Computed values

Calculations on tetragonal PbGe3 in P-4m2, tetragonal with DFT (PBE) yield a lowest Γ-point phonon frequency excluding acoustic modes (imaginary reported as negative) of 42.65 cm-1.

Calculations on tetragonal CoRuSi4 in I4_1/amd, tetragonal with MACE-MPA-0 (machine-learned potential) yield an enthalpy of formation of -0.37 eV per atom.

With WC, we obtain for monoclinic InGaAlN3 in Cm, monoclinic (-1% biaxial strain in the (001) plane) a calculated band gap of 1.39 eV.

With PBEsol+D3(BJ), we obtain for β-MgCl2 in P-3m1 (+1.5% biaxial strain in the (0001) plane) a lowest Γ-point phonon frequency excluding acoustic modes (imaginary reported as negative) of 171.7 cm-1.

With rev-vdW-DF2, we obtain for monoclinic W3MoS5Se3 in Pm, monoclinic (at 8 GPa) a hole eff. mass (directional harmonic avg.) of 0.621 m_e.

Calculations on rhombohedral MnZnTi2O6 in R3, rhombohedral with MACE-MPA-0 (machine-learned potential) yield an elastic modulus C44 of 39.52 GPa, an isotropic Poisson ratio (VRH) of 0.353, a polycrystalline longitudinal elastic wave velocity vl of 7.323 km/s, a transverse elastic wave velocity in the polycrystal of 3.493 km/s and a Debye temperature from elastic constants of 524.9 K.

With DFT (PBEsol), we obtain for CaCu5-type YCo5 a net magnetization of 1.14 μB/atom. Measurements on YCo5 (P6/mmm) find a saturation moment per atom of 1.32 μB (0 K).

With DFT-LDA, we obtain for cubic antiperovskite Na3OCl (+1% biaxial strain in the (001) plane) a lowest Γ-point phonon frequency excluding acoustic modes (imaginary reported as negative) of 72.06 cm-1, an average high-frequency dielectric constant of 2.974, an orientationally averaged refractive index in the long-wavelength limit of 1.724 and a birefringence (ne − no) of -0.003.

With PET-MAD-S 1.6 (machine-learned potential), we obtain for rhombohedral ordered In0.8Al0.2Sb in R3m, rhombohedral an elastic modulus C44 of 19.97 GPa.

With DFT (PBEsol), we obtain for tetragonal iridium oxide in P4_2/mnm, tetragonal (at 8 GPa) a relative volume variation of -2.542 %.

Calculations on Ca2MnZnO6 in P4/mmm with DFT (PBEsol) yield a density of states within about 0.2 eV of the Fermi energy of 0.797 states/eV per atom, a spin polarisation near the Fermi level of 58.18 % and a maximum local spin moment of 1.823 μB.

Calculations on orthorhombic Sc3TaO7 in C222_1, orthorhombic (-1% biaxial strain in the (001) plane) with DFT (PBE) yield a longest center-to-vertex distance in the Ta coordination polyhedron of 2.032 Å and an εzz (z normal to the (001) plane) of 0.729 %.